DFT results

- slab model of the monoclinic Hf$_{0.5}$Zr$_{0.5}$O$_{2}$ (001) surface (P21/c, free-standing, 8 cation layers), alternating Hf and Zr planes, in-plane lattice parameters relaxed, as-cut areas used, clean surfaces: r2SCAN+rVV10 (remark: not checked against measurements) average cation Bader charge in cation layer 1 (counted from the surface with the higher vacuum level) 2.60 e, average cation Bader charge in cation layer 2 (counted from the surface with the higher vacuum level) 2.66 e, average cation Bader charge in cation layer 3 (counted from the surface with the higher vacuum level) 2.66 e, average cation Bader charge in cation layer 4 (counted from the surface with the higher vacuum level) 2.66 e, average cation Bader charge in cation layer 5 (counted from the surface with the higher vacuum level) 2.66 e, average cation Bader charge in cation layer 6 (counted from the surface with the higher vacuum level) 2.66 e